Calculated properties

Sn2Ag2Ca2Sr in R-3m, no. 166 | r2SCAN meta-GGA | shear modulus: 26.7 GPa | Young's modulus: 65.5 GPa | Poisson ratio: 0.23 | density: 5.15 g/cm³ | hydrostatic bulk modulus: 38.1 GPa | universal anisotropy index: 0.49
HfTa4Mo5 in P4/mmm | r2SCAN meta-GGA | shear modulus: 61.0 GPa | Young's modulus: 167 GPa | Poisson ratio: 0.37 | density: 13.6 g/cm³ | hydrostatic bulk modulus: 219 GPa | universal anisotropy index: 0.46
TaLuBa2O6 in Fm-3m, no. 225 | r2SCAN meta-GGA | shear modulus: 96.7 GPa | Young's modulus: 241 GPa | Poisson ratio: 0.24 | density: 8.19 g/cm³ | hydrostatic bulk modulus: 157 GPa | universal anisotropy index: 0.14
AlY3O in Pm-3m, no. 221 | r2SCAN meta-GGA | shear modulus: 54.5 GPa | Young's modulus: 136 GPa | Poisson ratio: 0.25 | density: 4.89 g/cm³ | hydrostatic bulk modulus: 89.3 GPa | universal anisotropy index: 0.00
Ni9NbSi2 in P4/mmm, no. 123 | r2SCAN meta-GGA | shear modulus: 108 GPa | Young's modulus: 281 GPa | Poisson ratio: 0.30 | density: 8.55 g/cm³ | hydrostatic bulk modulus: 235 GPa | universal anisotropy index: 0.38
Ag2SrSiSe3S in P1, no. 1 | r²SCAN+rVV10 | shear modulus: 17.5 GPa | Young's modulus: 46.7 GPa | Poisson ratio: 0.34 | density: 5.23 g/cm³ | hydrostatic bulk modulus: 44.7 GPa | universal anisotropy index: 0.56
C15H12CdN4O4 in P-1, no. 2 | r²SCAN+rVV10 | shear modulus: 9.7 GPa | Young's modulus: 25.1 GPa | Poisson ratio: 0.30 | density: 1.99 g/cm³ | hydrostatic bulk modulus: 17.9 GPa | universal anisotropy index: 3.9
ZnMgY3 in Cmcm, no. 63 | r2SCAN meta-GGA | shear modulus: 27.7 GPa | Young's modulus: 69.8 GPa | Poisson ratio: 0.26 | density: 4.42 g/cm³ | hydrostatic bulk modulus: 48.6 GPa | universal anisotropy index: 1.4
ZnNi3La2 in Fmmm, no. 69 | r2SCAN meta-GGA | shear modulus: 11.2 GPa | Young's modulus: 32.2 GPa | Poisson ratio: 0.43 | density: 7.19 g/cm³ | hydrostatic bulk modulus: 79.6 GPa | universal anisotropy index: 1.5
CsReH5P3O12 in P-1, no. 2 | r2SCAN meta-GGA | shear modulus: 10.7 GPa | Young's modulus: 27.7 GPa | Poisson ratio: 0.29 | density: 3.62 g/cm³ | hydrostatic bulk modulus: 20.6 GPa | universal anisotropy index: 1.7
Ti10MnSb5 in I422 | r2SCAN meta-GGA | shear modulus: 65.4 GPa | Young's modulus: 166 GPa | Poisson ratio: 0.27 | density: 6.55 g/cm³ | hydrostatic bulk modulus: 119 GPa | universal anisotropy index: 0.39
In5Ni in Pmma, no. 51 | r2SCAN meta-GGA | shear modulus: 22.5 GPa | Young's modulus: 60.0 GPa | Poisson ratio: 0.33 | density: 7.87 g/cm³ | hydrostatic bulk modulus: 59.9 GPa | universal anisotropy index: 0.14
Au2PdHf in Pmmn, no. 59 | r2SCAN meta-GGA | shear modulus: 53.8 GPa | Young's modulus: 146 GPa | Poisson ratio: 0.36 | density: 16.4 g/cm³ | hydrostatic bulk modulus: 174 GPa | universal anisotropy index: 0.50
Ga3NiHf2 in Cm, no. 8 | r2SCAN meta-GGA | shear modulus: 76.2 GPa | Young's modulus: 194 GPa | Poisson ratio: 0.27 | density: 10.7 g/cm³ | hydrostatic bulk modulus: 141 GPa | universal anisotropy index: 0.31
In4Pt2Pd in R-3m, no. 166 | r2SCAN meta-GGA | shear modulus: 17.9 GPa | Young's modulus: 50.7 GPa | Poisson ratio: 0.42 | density: 10.7 g/cm³ | hydrostatic bulk modulus: 102 GPa | universal anisotropy index: 5.4
In3Zn4MgBa2 in P-4m2, no. 115 | r2SCAN meta-GGA | shear modulus: 21.7 GPa | Young's modulus: 55.8 GPa | Poisson ratio: 0.29 | density: 5.88 g/cm³ | hydrostatic bulk modulus: 43.5 GPa | universal anisotropy index: 0.38
ZnAu2Sc in Fm-3m, no. 225 | r2SCAN meta-GGA | shear modulus: 22.5 GPa | Young's modulus: 63.5 GPa | Poisson ratio: 0.41 | density: 12 g/cm³ | hydrostatic bulk modulus: 122 GPa | universal anisotropy index: 1.2
CdPtCa in Pnma, no. 62 | r2SCAN meta-GGA | shear modulus: 26.4 GPa | Young's modulus: 71.2 GPa | Poisson ratio: 0.35 | density: 8.72 g/cm³ | hydrostatic bulk modulus: 76.5 GPa | universal anisotropy index: 0.49
PdMoN4H12O4 in I4_1/amd, no. 141 | r²SCAN+rVV10 | shear modulus: 8.0 GPa | Young's modulus: 22.1 GPa | Poisson ratio: 0.39 | density: 2.63 g/cm³ | hydrostatic bulk modulus: 31.8 GPa | universal anisotropy index: 12
Al2GaCuRh2Hf3 in Amm2, no. 38 | r2SCAN meta-GGA | shear modulus: 78.0 GPa | Young's modulus: 201 GPa | Poisson ratio: 0.29 | density: 10.4 g/cm³ | hydrostatic bulk modulus: 161 GPa | universal anisotropy index: 0.60
Ba2NiAuAs2 in P-6m2 | r²SCAN+rVV10 | shear modulus: 32.5 GPa | Young's modulus: 83.5 GPa | Poisson ratio: 0.29 | density: 7.37 g/cm³ | hydrostatic bulk modulus: 63.8 GPa | universal anisotropy index: 0.11
Ru2SrBaGe2 in P4mm, no. 99 | r2SCAN meta-GGA | shear modulus: 24.7 GPa | Young's modulus: 58.6 GPa | Poisson ratio: 0.19 | density: 6.32 g/cm³ | hydrostatic bulk modulus: 14.8 GPa | universal anisotropy index: 7.1
Nb5Ta4 in P-3m1, no. 164 | r2SCAN meta-GGA | shear modulus: 48.5 GPa | Young's modulus: 134 GPa | Poisson ratio: 0.38 | density: 12.2 g/cm³ | hydrostatic bulk modulus: 189 GPa | universal anisotropy index: 0.16
RbPd2F5 in Imma | r2SCAN meta-GGA | shear modulus: 13.6 GPa | Young's modulus: 36.5 GPa | Poisson ratio: 0.34 | density: 5.03 g/cm³ | hydrostatic bulk modulus: 37.3 GPa | universal anisotropy index: 2.3
NaZnHP2O7 in P-1 | r2SCAN meta-GGA | shear modulus: 35.7 GPa | Young's modulus: 90.6 GPa | Poisson ratio: 0.27 | density: 3.39 g/cm³ | hydrostatic bulk modulus: 64.2 GPa | universal anisotropy index: 0.47
AlY4Ge3 in Pmm2, no. 25 | r2SCAN meta-GGA | shear modulus: 57.8 GPa | Young's modulus: 140 GPa | Poisson ratio: 0.21 | density: 5.36 g/cm³ | hydrostatic bulk modulus: 81.2 GPa | universal anisotropy index: 0.49
AlGaSr2S5 in Cmc2_1, no. 36 | r2SCAN meta-GGA | shear modulus: 28.2 GPa | Young's modulus: 71.8 GPa | Poisson ratio: 0.27 | density: 3.59 g/cm³ | hydrostatic bulk modulus: 51.3 GPa | universal anisotropy index: 0.99
AuCu3La2 in Fmmm, no. 69 | r2SCAN meta-GGA | shear modulus: 18.2 GPa | Young's modulus: 50.7 GPa | Poisson ratio: 0.39 | density: 8.50 g/cm³ | hydrostatic bulk modulus: 73.9 GPa | universal anisotropy index: 0.36
C16H30CrO4P2 in P-1, no. 2 | r²SCAN+rVV10 | shear modulus: 5.8 GPa | Young's modulus: 15.0 GPa | Poisson ratio: 0.28 | density: 1.42 g/cm³ | hydrostatic bulk modulus: 10.7 GPa | universal anisotropy index: 1.9
CoNi4O8 in C2/m, no. 12 | r²SCAN+U | shear modulus: 72.4 GPa | Young's modulus: 184 GPa | Poisson ratio: 0.27 | density: 5.40 g/cm³ | hydrostatic bulk modulus: 122 GPa | universal anisotropy index: 1.2
cubic SiP2 | r2SCAN meta-GGA | shear modulus: 89.1 GPa | Young's modulus: 214 GPa | Poisson ratio: 0.20 | density: 3.19 g/cm³ | hydrostatic bulk modulus: 120 GPa | universal anisotropy index: 0.16 [experimental value: SiP2 (phase not stated): bulk modulus = 128.4 GPa (298 K)]
In2Mg2Ca2N in I4_1/amd, no. 141 | r2SCAN meta-GGA | shear modulus: 41.5 GPa | Young's modulus: 99.8 GPa | Poisson ratio: 0.20 | density: 4.12 g/cm³ | hydrostatic bulk modulus: 56.0 GPa | universal anisotropy index: 0.58